First-principles data

PdCu4Al2 (I4/mmm) by r2SCAN => mean atomic volume 12.6 Å³/atom
rhombohedral Ca3SiO5 by r2SCAN => ab-plane hole mass 5.4 m_0
Na2CdSi2S6 (Cc) by r2SCAN => electron occupation of the 4d subshell per cadmium atom 10, mean energy of the filled cadmium 4d states measured from the valence band edge -7.40 eV, electron occupation of the 3p subshell per silicon atom 2.2, electron occupation of the 3p subshell per sulfur atom 4.8, mean energy of the filled sulfur 3p states measured from the valence band edge -2.00 eV
Sc8Ga2Ge (C2/m, no. 12) by r2SCAN => magnetization 0.12 T, spin polarization at EF 18 %
Zr6Zn2In (Immm, no. 71) by r2SCAN => Bader volume averaged over Zr sites 20.0 Å³, Bader volume averaged over Zn sites 21.5 Å³, Bader volume averaged over In sites 28.7 Å³
CuPuF6 (P-1, no. 2) by r2SCAN => electron effective mass along a direction 6° from [011] 8.2 m_0, electron effective mass along a direction 11° from [01−1] 15 m_0
NaCeMoO4 (Imma, no. 74) by r²SCAN+U => shortest Mo–O distance 2.14 Å, shortest Ce–O distance 2.24 Å, shortest Na–O distance 2.25 Å
Ba3Ni3Zn (Cmcm) by r2SCAN => mean atomic volume 24.9 Å³/atom
C13H11Br2NO (P-1, no. 2) by r²SCAN+rVV10 => calculated minimum direct band gap 1.97 eV
CuAuSn2Se4 (Fmm2, no. 42) by r²SCAN+rVV10 => shear modulus 11.6 GPa, Young modulus 31.4 GPa, Poisson ratio 0.35, density 6.90 g cm⁻³, B 24.6 GPa, universal elastic anisotropy index 3.6
Ni4Pt2O9 (P-3c1, no. 165) by r²SCAN+U => N(EF) with SOC 0.24 per eV per atom
Mg3AgZn8 (P3m1, no. 156) by r2SCAN => hyperbolic bandwidth 0.00 eV, absorptive part ε2 of the interband dielectric function averaged from 800 to 2500 nm 56
TaRh4Zn3 (P4/mmm, no. 123) by r2SCAN => shortest Rh–Zn distance 2.61 Å, shortest Ta–Rh distance 2.63 Å
SrY5Te6 (C2/m, no. 12) by r²SCAN+rVV10 => single-crystal elastic constant C11 100 GPa, single-crystal elastic constant C12 34.3 GPa, single-crystal elastic constant C13 51.9 GPa, single-crystal elastic constant C22 101 GPa, single-crystal elastic constant C23 54.3 GPa, single-crystal elastic constant C33 80.2 GPa
Ca2RuSbO6 (P21/c, no. 14) by HSE06 => calculated band-gap energy 2.26 eV
Cs3LaPm2Te6 (C2/m, no. 12) by r²SCAN+rVV10 shifted to the HSE06 gap => RI (λ = 589 nm, ⊥ ab plane) 2.60, refractive index nb at 589 nm 2.83, refractive index along the a axis at 589 nm 2.83
Rb4SeS (P4/mmm) by r²SCAN+rVV10 shifted to the HSE06 gap => index of refraction at 589 nm for light polarized perpendicular to the c-axis 1.88, index of refraction for c-polarized light (589 nm) 1.89
Rb5Fe3O6 (I-42d) by r²SCAN+U => CBM effective mass 0.81 m_0
Fr2AgBiCl6 (Fm-3m, no. 225) by r²SCAN+SOC => spin splitting ΔEVB 0.00 meV, valence-band spin-splitting coefficient α 0.00 eV Å, conduction-electron spin splitting 0.00 meV, spin-splitting coefficient α for conduction electrons 0.00 eV Å
Yb3SbBr3 (Pm-3m, no. 221) by r²SCAN+rVV10 => interband imaginary permittivity ε″ at 3 eV 3.4, interband imaginary permittivity ε″ at 5 eV 3.6
Y4Pd2Zn (R-3m, no. 166) by r2SCAN => bulk elastic modulus 70 GPa
K2Y2NpO6 (C2/m) by r2SCAN => shortest Np–O distance 2.22 Å, shortest Y–O distance 2.26 Å, shortest K–O distance 2.84 Å
Ca5Mg3 (P4/mmm, no. 123) by r2SCAN => unscreened Drude plasma energy 4.76 eV, minimum unscreened plasma energy over polarizations 4.63 eV, lowest plasmon frequency 9.35 eV, −ε1/ε2 at 633 nm 1.8, percentage of solar radiation absorbed by an opaque slab 27 %, luminous transmittance of a 10 nm thick film 55 %
FrZnCrF6 (Imma, no. 74) by r²SCAN+U => average Bader charge of Fr 0.96 e, average Bader charge of Zn 1.54 e, average Bader charge of Cr 2.07 e, average Bader charge of F -0.76 e